First-principles data

Within r²SCAN, orthorhombic SiS2 (uniaxially strained by -2.25% along [010]) is found to have a theoretical minimum direct energy gap of 3.295 eV.